silicon-I, B on a lattice site paired with S on a lattice site, charge 0, spin 1/2, about C3v symmetry, nucleus: Si with 4 Si at 2.35 to 2.36 Å, 3.41 Å from the atom with the most spin, mean of 3 alike by HSE06 (remark: probably depends on the cell's size; the isotropic part lacks core polarization) -> smallest-magnitude principal value of the ²⁹Si hyperfine tensor -33.0 MHz, ²⁹Si hyperfine parameter A_2 (principal values ordered by magnitude) -35.1 MHz, ²⁹Si A-tensor eigenvalue of greatest magnitude -39.4 MHz
CH3OH adspecies on the Si termination of NiSi2(111) by detailed balance with unit sticking on rev-vdW-DF2 (remark: this method missed its lab check on binding energies) -> log₁₀ of the desorption rate coefficient in s⁻¹ at 200 °C 11.6, log₁₀ of the desorption rate coefficient in s⁻¹ at 300 °C 12.3, log₁₀ of the desorption rate coefficient in s⁻¹ at 400 °C 12.8
CuZr2 [C2/m], r2SCAN-relaxed structure, b < c < a by r²SCAN -> average Fermi velocity 2.89 ×10⁵ m/s
α-cristobalite SiO2(101) with 4.9 Q³ silanols/nm², C atom (in a molecule with no bond to the surface; bonded to 3 H and C) of intact adsorbed BuNH2, surface coverage 0.61 nm⁻² by HSE06 ΔSCF on r²SCAN+rVV10 geometries (remark: its lab check passed, but had no case like this) -> BE(C 1s) relative to E_vac of the surface prior to adsorption (single-line experimental calibration) 290.26 eV
adsorbed CH2C(O)CHC(CH2)O on Rh(211) by rev-vdW-DF2 (remark: this method missed its lab check) -> ΔE_form with CH4, H2O and H2 gases as the energy reference 4.27 eV
Al(C2H5)3Br adspecies on the Al termination of Al3Ti(110) by optB88-vdW//rev-vdW-DF2 (remark: the same calculation in rev-vdW-DF2 missed its lab check) -> ΔE_form (ref. Al(s), HBr(g), CH4(g), H2(g)) 1.52 eV
beta-Si3N4 (0001) with 6.0 OH and 6.0 NH groups per nm², reaction Hacac → acac* + H* (by O-H scission, opening one of the surface's Si-N bonds; Hacac = acetylacetone (enol)), in-plane cell area 1.50 nm² by rev-vdW-DF2//r²SCAN+rVV10 (remark: not checked against measurements; the slab has a lower form) -> reaction energy to the adsorbed products, relative to the separated reactants 0.96 eV
EtSH adsorbed on fluorinated bixbyite Y2O3(111), with 3.1 bridging F per nm², coverage 0.52 per nm², reacted: split into C2H5S (on Y) and H (on O), 1 S-H bond opened by rev-vdW-DF2//r²SCAN+rVV10 (remark: not checked against measurements; other products may be lower) -> reactive chemisorption energy, gas-phase reference (negative = exothermic) -1.67 eV
amorphous-phase Ta2O5, reaction Ta-O + H2O → Ta-OH + H-O of one molecule with one Ta-O bond, in the cleavage product of an individual 1.85 Å Ta–O bond chosen for a low-lying transition state, target Ta bearing 5 O, departing O shared by 2 Ta, bridging angle 134° by r²SCAN+rVV10 (remark: a learned potential made the glass; other bonds change too; the attacked bond doesn't fully break) -> partial charge of the attacked tantalum from Bader analysis 2.96 e, Bader effective charge of the departing O atom -1.26 e, net Bader charge on the reacting molecule's O -1.31 e, Bader charge of the transferred hydrogen 0.65 e
SiI3OH adsorbed on the Si-terminated (10-11) surface of hexagonal MoSi2 by detailed balance with unit sticking on optB88-vdW//rev-vdW-DF2 (remark: the same calculation in rev-vdW-DF2 missed its lab check on binding energies) -> log₁₀ of the desorption rate coefficient in s⁻¹ at 200 °C 8.9, log₁₀ of the desorption rate coefficient in s⁻¹ at 300 °C 10.4, log₁₀ of the desorption rate coefficient in s⁻¹ at 400 °C 11.5
Hg2Rb [Imma], structure optimized with r2SCAN, axes chosen so that c > b > a by HSE06 -> ρ₀λ product along a (constant mean free path approximation) 19.4 ×10⁻¹⁶ Ω m², resistivity–mean free path product for transport along b, constant-λ approximation 19.9 ×10⁻¹⁶ Ω m², ρ₀λ product along c (constant mean free path approximation) 27.9 ×10⁻¹⁶ Ω m², resistivity scaling figure of merit ρλ (constant-λ approximation, from orientation-averaged σ) 21.8 ×10⁻¹⁶ Ω m²
first transition state in the aqueous cleavage of the Si-F bond of Si(OH)3-F by water (helped by HF), 3 further explicit waters, etchant at 1 mol/L, associative path; at this point: Si-O forms and 3 H transfers by ωB97M-V/SMD//B3LYP-D4 -> Wiberg bond index of the Si–F bond to the leaving group 0.53, IAO net charge q(Si) of the central atom 1.94 e, partial charge on the leaving fluorine from intrinsic atomic orbital analysis -0.64 e, forming-bond Si–O Wiberg index 0.37